First-principles data

According to harmonic transition-state theory on optB88-vdW//rev-vdW-DF2, AlH₂(N(CH₃)₂)* → AlH(N(CH₃)₂)* + H* on Al/Ir-terminated IrAl(110) (remark: the same calculation in rev-vdW-DF2 missed its lab check on barriers; a bond is so stretched that an adsorbate may be little more than its pieces) has a log10 of the rate constant of the forward reaction in s⁻¹ at 200 °C of 12.2, a log10 of the rate constant of the forward reaction in s⁻¹ at 300 °C of 12.5, a log10 of the rate constant of the forward reaction in s⁻¹ at 400 °C of 12.6 and a log10 k_b (s⁻¹ per site, unit coverages) at 300 °C of 9.8.

At the harmonic transition-state theory on r2SCAN+rVV10//rev-vdW-DF2 level, the elementary step SiClN(CH₃)₂* + * → N(CH₃)₂* + SiCl* on tetragonal WSi₂(112) with Si termination (remark: the same calculation in rev-vdW-DF2 missed its lab check on barriers) shows a log10 of the rate constant of the forward reaction in s⁻¹ at 200 °C of 12.0, a log10 of the rate constant of the forward reaction in s⁻¹ at 300 °C of 12.2, a log10 of the rate constant of the forward reaction in s⁻¹ at 400 °C of 12.3 and a log10 k_b (s⁻¹ per site, unit coverages) at 300 °C of 10.5.

At the harmonic transition-state theory on r2SCAN+rVV10//rev-vdW-DF2 level, H atom transfer from adsorbed AlH(CH₃)₂I to the Al-terminated θ-CuAl₂(001) surface, leaving Al(CH₃)₂I* (remark: the same calculation in rev-vdW-DF2 missed its lab check on barriers) shows a log10 of the rate constant of the forward reaction in s⁻¹ at 200 °C of 8.6, a log10 of the rate constant of the forward reaction in s⁻¹ at 300 °C of 9.3, a log10 of the rate constant of the forward reaction in s⁻¹ at 400 °C of 9.7 and a log10 k_b (s⁻¹ per site, unit coverages) at 300 °C of 10.5.

At the harmonic transition-state theory on rev-vdW-DF2 level, the step HF* + O* → OH* + F* on Mo(110) with a preadsorbed O coverage of 6.2 nm⁻² (in-plane cell area 1.12 nm²) (remark: this method missed its lab check on clean surfaces' barriers) shows a log10 of the site-normalized forward rate constant in s⁻¹ at unit coverages, 200 °C of 12.7, a log10 of the site-normalized forward rate constant in s⁻¹ at unit coverages, 300 °C of 12.8, a log10 of the site-normalized forward rate constant in s⁻¹ at unit coverages, 400 °C of 12.8 and a log10 k_b (s⁻¹ per site, unit coverages) at 300 °C of 7.5.

According to harmonic transition-state theory on rev-vdW-DF2, H atom transfer from adsorbed CH₂CHC to the Al-terminated Al₃Ti(110) surface, leaving CHCHC* (remark: this method missed its lab check on barriers) has a log10 of the rate constant of the forward reaction in s⁻¹ at 200 °C of 1.4, a log10 of the rate constant of the forward reaction in s⁻¹ at 300 °C of 3.6, a log10 of the rate constant of the forward reaction in s⁻¹ at 400 °C of 5.1 and a log10 k_b (s⁻¹ per site, unit coverages) at 300 °C of 4.7.

At the harmonic transition-state theory on optB88-vdW//rev-vdW-DF2 level, the reaction SiHBr3* → SiBr3* + H* on Si-terminated Mo3Si(110) (remark: the same calculation in rev-vdW-DF2 missed its lab check on barriers; the barrier may be too low, as DFT didn't follow the whole path; it probably has a faster way to split) shows a log10 of the rate constant of the forward reaction in s⁻¹ at 200 °C of 9.4, a log10 of the rate constant of the forward reaction in s⁻¹ at 300 °C of 10.0, a log10 of the rate constant of the forward reaction in s⁻¹ at 400 °C of 10.4, a log10 k_b (s⁻¹ per site, unit coverages) at 300 °C of 0.5 and a log₁₀ of the surface reaction probability per collision from the gas phase at 300 °C of -1.5.

At the harmonic transition-state theory on rev-vdW-DF2 level, the reaction CH3CH2CH2* → CH3CHCH2* + H* on W(110) (remark: this method missed its lab check on barriers) shows a log10 of the rate constant of the forward reaction in s⁻¹ at 200 °C of 11.6, a log10 of the rate constant of the forward reaction in s⁻¹ at 300 °C of 11.9, a log10 of the rate constant of the forward reaction in s⁻¹ at 400 °C of 12.1 and a log10 k_b (s⁻¹ per site, unit coverages) at 300 °C of 5.6.

According to harmonic transition-state theory on optB88-vdW//rev-vdW-DF2, the splitting of surface-bound MoF₄ into surface-bound MoF₃ and one fluorine adatom on the molybdenum/silicon-terminated (110) face of tetragonal MoSi₂ (remark: the same calculation in rev-vdW-DF2 missed its lab check on barriers) has a log10 of the rate constant of the forward reaction in s⁻¹ at 200 °C of 4.0, a log10 of the rate constant of the forward reaction in s⁻¹ at 300 °C of 5.5, a log10 of the rate constant of the forward reaction in s⁻¹ at 400 °C of 6.6 and a log10 k_b (s⁻¹ per site, unit coverages) at 300 °C of 6.0.

At the harmonic transition-state theory on r2SCAN+rVV10//rev-vdW-DF2 level, the reaction cyclo[C(CC)CCCHCHCH]* → cyclo[C(C)CCCHCHCH]* + C* on Ru(10-15) (remark: the same calculation in rev-vdW-DF2 missed its lab check on barriers) shows a log10 of the rate constant of the forward reaction in s⁻¹ at 200 °C of -2.5, a log10 of the rate constant of the forward reaction in s⁻¹ at 300 °C of 0.3, a log10 of the rate constant of the forward reaction in s⁻¹ at 400 °C of 2.2 and a log10 k_b (s⁻¹ per site, unit coverages) at 300 °C of -1.9.

According to harmonic transition-state theory on RPBE//rev-vdW-DF2, the surface reaction CH₂CCHC(CH₂)OH* → CH₂CCHC(CH₂)O* + H* on the Si-terminated PtSi(011) surface (axes b < a < c) (remark: the barrier may be too low, as DFT didn't follow the whole path) has a log10 of the rate constant of the forward reaction in s⁻¹ at 200 °C of 3.3, a log10 of the rate constant of the forward reaction in s⁻¹ at 300 °C of 4.6, a log10 of the rate constant of the forward reaction in s⁻¹ at 400 °C of 5.6, a log10 k_b (s⁻¹ per site, unit coverages) at 300 °C of -2.0 and a log₁₀ of the surface reaction probability per collision from the gas phase at 300 °C of 0.0.

According to harmonic transition-state theory on rev-vdW-DF2, CCCC(a) → 2 C2(a) over Rh(111) (remark: this method missed its lab check on barriers) has a log10 of the rate constant of the forward reaction in s⁻¹ at 200 °C of -3.3, a log10 of the rate constant of the forward reaction in s⁻¹ at 300 °C of -0.5, a log10 of the rate constant of the forward reaction in s⁻¹ at 400 °C of 1.5 and a log10 k_b (s⁻¹ per site, unit coverages) at 300 °C of 1.1.

At the harmonic transition-state theory on optB88-vdW//rev-vdW-DF2 level, the conversion of adsorbed Hf(NH₂)Cl₃ to adsorbed Hf(HCl)(NH)Cl₂ on the Hf/N-terminated HfN(100) surface (remark: the same calculation in rev-vdW-DF2 missed its lab check on barriers; the program warned about an electronic state) shows a log10 of the rate constant of the forward reaction in s⁻¹ at 200 °C of -16.4, a log10 of the rate constant of the forward reaction in s⁻¹ at 300 °C of -10.9, a log10 of the rate constant of the forward reaction in s⁻¹ at 400 °C of -7.1 and a log10 of the reverse rate constant in s⁻¹ at 300 °C of 12.0.

At the harmonic transition-state theory on RPBE//rev-vdW-DF2 level, the dissociation of CH₃CHCHC* into CH₃CCHC* and H* on the Si-terminated HfSi(210) surface (lattice parameters b < c < a) shows a log10 of the rate constant of the forward reaction in s⁻¹ at 200 °C of 0.4, a log10 of the rate constant of the forward reaction in s⁻¹ at 300 °C of 2.6, a log10 of the rate constant of the forward reaction in s⁻¹ at 400 °C of 4.1 and a log10 k_b (s⁻¹ per site, unit coverages) at 300 °C of 6.2.

According to harmonic transition-state theory on r2SCAN+rVV10//rev-vdW-DF2, the elementary step CCCC* → CCC* + C* on Al₃Sc(111) with mixed Al/Sc termination (remark: the same calculation in rev-vdW-DF2 missed its lab check on barriers) has a log10 of the rate constant of the forward reaction in s⁻¹ at 200 °C of -0.1, a log10 of the rate constant of the forward reaction in s⁻¹ at 300 °C of 2.3 and a log10 of the rate constant of the forward reaction in s⁻¹ at 400 °C of 4.0.

According to harmonic transition-state theory on optB88-vdW//rev-vdW-DF2, the reaction CH2CHCC* → CHCHCC* + H* on Al-terminated Al3Ta(110) (remark: the same calculation in rev-vdW-DF2 missed its lab check on barriers) has a log10 of the rate constant of the forward reaction in s⁻¹ at 200 °C of 3.1, a log10 of the rate constant of the forward reaction in s⁻¹ at 300 °C of 4.9, a log10 of the rate constant of the forward reaction in s⁻¹ at 400 °C of 6.2 and a log10 k_b (s⁻¹ per site, unit coverages) at 300 °C of 7.4.

At the harmonic transition-state theory on RPBE//rev-vdW-DF2 level, the reaction Ir(EtCp)(cod)* + O* → Ir(cod)* + cyclo[C(CH2CH3)(O)CHCHCHCH]* on Ir(111) precovered with 5.0 O per nm² (1.61 nm² cell, cod: 1,5-cyclooctadiene) (remark: only an estimate, as no saddle converged; may be too fast, as any rise to the separated fragments isn't counted; DFT didn't follow the whole path) shows a log10 of the site-normalized forward rate constant in s⁻¹ at unit coverages, 200 °C of -11.6, a log10 of the site-normalized forward rate constant in s⁻¹ at unit coverages, 300 °C of -7.3 and a log10 of the site-normalized forward rate constant in s⁻¹ at unit coverages, 400 °C of -4.3.

At the harmonic transition-state theory on rev-vdW-DF2 level, the reaction cyclo[CCHCHCHCH]* → CHCHCHCHC* on N/Ti-terminated TiN(100) (remark: this method missed its lab check on barriers) shows a log10 of the rate constant of the forward reaction in s⁻¹ at 200 °C of -6.6, a log10 of the rate constant of the forward reaction in s⁻¹ at 300 °C of -3.2, a log10 of the rate constant of the forward reaction in s⁻¹ at 400 °C of -0.9 and a log10 of the reverse rate constant in s⁻¹ at 300 °C of 10.0.

At the harmonic transition-state theory on rev-vdW-DF2 level, the surface reaction SiFCH₃_ads → CH₃_ads + SiF_ads at the Ni/Si-terminated (111) surface of NiSi (remark: this method missed its lab check on barriers) shows a log10 of the rate constant of the forward reaction in s⁻¹ at 200 °C of 2.3, a log10 of the rate constant of the forward reaction in s⁻¹ at 300 °C of 4.0, a log10 of the rate constant of the forward reaction in s⁻¹ at 400 °C of 5.2 and a log10 k_b (s⁻¹ per site, unit coverages) at 300 °C of -2.1.

At the harmonic transition-state theory on r2SCAN+rVV10//rev-vdW-DF2 level, the reaction HCN* → CN* + H* on Cu(111) (remark: the same calculation in rev-vdW-DF2 missed its lab check on barriers) shows a log10 of the rate constant of the forward reaction in s⁻¹ at 200 °C of 5.8, a log10 of the rate constant of the forward reaction in s⁻¹ at 300 °C of 7.1, a log10 of the rate constant of the forward reaction in s⁻¹ at 400 °C of 8.0, a log10 k_b (s⁻¹ per site, unit coverages) at 300 °C of 1.5 and a log₁₀ of the surface reaction probability per collision from the gas phase at 300 °C of -3.6.

According to harmonic transition-state theory on r2SCAN+rVV10//rev-vdW-DF2, the surface reaction cyclo[CCHCHCHCH](ads) → CHCHCHCCH(ads) on IrSi(011) with Si termination (b < a < c setting) (remark: the same calculation in rev-vdW-DF2 missed its lab check on barriers; the barrier may be too low, as DFT didn't follow the whole path) has a log10 of the rate constant of the forward reaction in s⁻¹ at 200 °C of 1.8, a log10 of the rate constant of the forward reaction in s⁻¹ at 300 °C of 3.7, a log10 of the rate constant of the forward reaction in s⁻¹ at 400 °C of 5.1 and a log10 of the reverse rate constant in s⁻¹ at 300 °C of 5.4.

At the harmonic transition-state theory on optB88-vdW//rev-vdW-DF2 level, the reaction HF* → F* + H* on Si-terminated C54-TiSi₂(111) (remark: the same calculation in rev-vdW-DF2 missed its lab check on barriers) shows a log10 of the rate constant of the forward reaction in s⁻¹ at 200 °C of 9.6, a log10 of the rate constant of the forward reaction in s⁻¹ at 300 °C of 9.9, a log10 of the rate constant of the forward reaction in s⁻¹ at 400 °C of 10.0, a log10 k_b (s⁻¹ per site, unit coverages) at 300 °C of 0.1 and a log₁₀ of the surface reaction probability per collision from the gas phase at 300 °C of -2.1.

At the harmonic transition-state theory on rev-vdW-DF2 level, the reaction Al(CH2CHCH2)(C2H5)2* → Al(C2H5)2* + CH2CHCH2* on Al/Ni-terminated NiAl(110) (remark: this method missed its lab check on barriers) shows a log10 of the rate constant of the forward reaction in s⁻¹ at 200 °C of 11.3, a log10 of the rate constant of the forward reaction in s⁻¹ at 300 °C of 11.6, a log10 of the rate constant of the forward reaction in s⁻¹ at 400 °C of 11.8, a log10 k_b (s⁻¹ per site, unit coverages) at 300 °C of 9.0 and a log₁₀ of the surface reaction probability per collision from the gas phase at 300 °C of 0.0.

According to harmonic transition-state theory on r2SCAN+rVV10//rev-vdW-DF2, H atom transfer from adsorbed HN(CH₃)₂ to the Si-terminated CoSi₂(111) surface, leaving CH₃NHCH₂* (remark: the same calculation in rev-vdW-DF2 missed its lab check on barriers) has a log10 of the rate constant of the forward reaction in s⁻¹ at 200 °C of 1.3, a log10 of the rate constant of the forward reaction in s⁻¹ at 300 °C of 3.2, a log10 of the rate constant of the forward reaction in s⁻¹ at 400 °C of 4.5, a log10 k_b (s⁻¹ per site, unit coverages) at 300 °C of 4.8 and a log₁₀ of the surface reaction probability per collision from the gas phase at 300 °C of -2.0.

At the harmonic transition-state theory on optB88-vdW//rev-vdW-DF2 level, the reaction Ta(N(CH3)2)2(NH)* + H* → Ta(N(CH3)2)(NH)* + HN(CH3)2* on N-terminated ε-TaN(10-11) (remark: the same calculation in rev-vdW-DF2 missed its lab check on barriers; the saddle is only one stage's, and another may be higher; DFT didn't follow the whole path) shows a log10 of the site-normalized forward rate constant in s⁻¹ at unit coverages, 200 °C of -13.5, a log10 of the site-normalized forward rate constant in s⁻¹ at unit coverages, 300 °C of -8.7, a log10 of the site-normalized forward rate constant in s⁻¹ at unit coverages, 400 °C of -5.3 and a log10 k_b (s⁻¹ per site, unit coverages) at 300 °C of 3.3.

According to harmonic transition-state theory on r2SCAN+rVV10//rev-vdW-DF2, *CH₃N(CH₂)CH₂CH(CH₃)O → *CH₃N(CH)CH₂CH(CH₃)O + *H over Ni(111) (remark: the same calculation in rev-vdW-DF2 missed its lab check on barriers) has a log10 of the rate constant of the forward reaction in s⁻¹ at 200 °C of 8.2, a log10 of the rate constant of the forward reaction in s⁻¹ at 300 °C of 9.1, a log10 of the rate constant of the forward reaction in s⁻¹ at 400 °C of 9.7 and a log10 k_b (s⁻¹ per site, unit coverages) at 300 °C of 7.1.

According to harmonic transition-state theory on rev-vdW-DF2, the reaction SiCl* + H* → HCl* + Si* on Co/Si-terminated CoSi(100) precovered with 16.2 Si per nm² (in-plane cell area 1.17 nm²) (remark: this method missed its lab check on clean surfaces' barriers; the surface itself rearranges; the layer rearranges into a lower form than its reference; an adsorbed state may be short-lived; the barrier may be far too high, as the path may not begin at the reactant's lowest pose; the layer is metastable) has a log10 of the site-normalized forward rate constant in s⁻¹ at unit coverages, 200 °C of -10.6, a log10 of the site-normalized forward rate constant in s⁻¹ at unit coverages, 300 °C of -6.4 and a log10 of the site-normalized forward rate constant in s⁻¹ at unit coverages, 400 °C of -3.4.

According to harmonic transition-state theory on optB88-vdW//rev-vdW-DF2, CH₂C(O)O* dissociation into CH₂* and CO₂* on Co(0001) (remark: the same calculation in rev-vdW-DF2 missed its lab check on barriers) has a log10 of the rate constant of the forward reaction in s⁻¹ at 200 °C of 6.1, a log10 of the rate constant of the forward reaction in s⁻¹ at 300 °C of 7.3, a log10 of the rate constant of the forward reaction in s⁻¹ at 400 °C of 8.2 and a log10 k_b (s⁻¹ per site, unit coverages) at 300 °C of 6.6.

At the harmonic transition-state theory on r2SCAN+rVV10//rev-vdW-DF2 level, the process MoO(NH₂)(OH)(a) → MoO(H₂O)(NH)(a) on a β-Mo₂N(001) slab terminated by Mo/N (remark: the same calculation in rev-vdW-DF2 missed its lab check on barriers) shows a log10 of the rate constant of the forward reaction in s⁻¹ at 200 °C of 0.2, a log10 of the rate constant of the forward reaction in s⁻¹ at 300 °C of 2.6, a log10 of the rate constant of the forward reaction in s⁻¹ at 400 °C of 4.3 and a log10 of the reverse rate constant in s⁻¹ at 300 °C of 8.5.

According to harmonic transition-state theory on optB88-vdW//rev-vdW-DF2, the dissociation of adsorbed CHOH into adsorbed HCO and H on the Al/Rh-terminated RhAl(110) surface (remark: the same calculation in rev-vdW-DF2 missed its lab check on barriers) has a log10 of the rate constant of the forward reaction in s⁻¹ at 200 °C of 10.5, a log10 of the rate constant of the forward reaction in s⁻¹ at 300 °C of 10.9, a log10 of the rate constant of the forward reaction in s⁻¹ at 400 °C of 11.2 and a log10 k_b (s⁻¹ per site, unit coverages) at 300 °C of 3.3.

At the harmonic transition-state theory on optB88-vdW//rev-vdW-DF2 level, SiH₄* + F* → SiH₃* + HF* on Si-terminated NbSi₂(101̄2) (remark: the same calculation in rev-vdW-DF2 missed its lab check on barriers) shows a log10 of the site-normalized forward rate constant in s⁻¹ at unit coverages, 200 °C of -3.2, a log10 of the site-normalized forward rate constant in s⁻¹ at unit coverages, 300 °C of -0.3, a log10 of the site-normalized forward rate constant in s⁻¹ at unit coverages, 400 °C of 1.8 and a log10 k_b (s⁻¹ per site, unit coverages) at 300 °C of 6.5.

According to harmonic transition-state theory on r2SCAN+rVV10//rev-vdW-DF2, the reaction Al(CH3)(Cp)* → Al(Cp)* + CH3* on Al/Co-terminated CoAl(110) (remark: the same calculation in rev-vdW-DF2 missed its lab check on barriers; the slab's lower magnetic state isn't used) has a log10 of the rate constant of the forward reaction in s⁻¹ at 200 °C of 0.5, a log10 of the rate constant of the forward reaction in s⁻¹ at 300 °C of 2.5, a log10 of the rate constant of the forward reaction in s⁻¹ at 400 °C of 3.8 and a log10 k_b (s⁻¹ per site, unit coverages) at 300 °C of 4.6.

According to harmonic transition-state theory on RPBE//rev-vdW-DF2, chlorine abstraction by the Si-terminated NiSi₂(111) surface (SiClN(C(CH₃)(NCH(CH₃)₂))(CH(CH₃)₂)* → SiN(C(CH₃)(NCH(CH₃)₂))(CH(CH₃)₂)* + Cl*) has a log10 of the rate constant of the forward reaction in s⁻¹ at 200 °C of 7.3, a log10 of the rate constant of the forward reaction in s⁻¹ at 300 °C of 8.3, a log10 of the rate constant of the forward reaction in s⁻¹ at 400 °C of 8.9 and a log10 k_b (s⁻¹ per site, unit coverages) at 300 °C of 4.3.